{"formula": "hexagonal Sr(0001)/cubic KCl(100)", "xc": "r2SCAN+rVV10", "shortest nearest-neighbor distance across the interface [angstrom]": 3.25, "interface dipole Δ [eV]": 1.53}
{"formula": "In4GaN5", "sg": "P21", "case": "(001) surface", "xc": "r2SCAN", "ionization energy [eV]": 5.55}
{"formula": "Fm-3m KCl(100) on R-3 Y6WO12(01-12)", "xc": "r2SCAN+rVV10", "work of separation [J m⁻²]": 0.833, "shortest nearest-neighbor distance across the interface [angstrom]": 2.47, "interface dipole Δ [eV]": 0.108}
{"formula": "NaTl-type LiGa(110)/cubic MgSe2(100)", "xc": "r2SCAN+rVV10", "shortest nearest-neighbor distance across the interface [angstrom]": 2.40, "interface dipole Δ [eV]": -0.856}
{"formula": "Fm-3m PbTe(110) on F-43m InSb(110), fit 2", "xc": "r2SCAN+rVV10 with HSE06 band edges", "valence band offset ΔEv (positive if lower in InSb) [eV]": -0.396, "conduction band offset ΔEc (positive if lower in InSb) [eV]": -0.100}
{"formula": "CaNb2O4", "sg": "#57", "xc": "PBEsol", "modulus of rigidity (G) [GPa]": 74, "E-modulus [GPa]": 192}
{"formula": "Fm-3m SrCl2(111) on P-3m1 MgCl2(0001)", "xc": "r2SCAN+rVV10 with HSE06 band edges", "valence band offset ΔEv (positive if lower in MgCl2) [eV]": 0.681, "conduction band offset ΔEc (positive if lower in MgCl2) [eV]": 0.327}
{"formula": "cubic LaPt2(110)/zinc-blende BeTe(110)", "xc": "r2SCAN+rVV10", "remark": "this method failed a lab check: work of separation", "work of separation [J m⁻²]": 1.60}
{"formula": "Ta2Te3 bilayer", "xc": "r2SCAN+rVV10", "layer-breathing force constant per unit area (Kz) [GPa/nm]": 65.0, "shear stiffness per unit area [GPa/nm]": 17.2, "interlayer gap between outermost atomic planes [angstrom]": 2.42}
{"formula": "Pn-3m Ag2O(110) on I41/amd ScVO4(101)", "xc": "r2SCAN+rVV10", "work of separation [J m⁻²]": 1.22, "shortest nearest-neighbor distance across the interface [angstrom]": 2.05, "interface dipole Δ [eV]": -0.102}
{"formula": "I4/mmm NbGa3(112) on Fm-3m SrO(100)", "xc": "r2SCAN+rVV10", "shortest nearest-neighbor distance across the interface [angstrom]": 2.15, "interface dipole Δ [eV]": 3.41}
{"formula": "trigonal MgO2H2(0001) with a hexagonal Ti2AlC(0001) overlayer, coincidence cell 2", "xc": "r2SCAN+rVV10 with HSE06 band edges", "remark": "this method failed a lab check: a barrier's change between two metals on one substrate", "barrier height ΦBn [eV]": 1.37, "barrier height ΦBp [eV]": 5.17}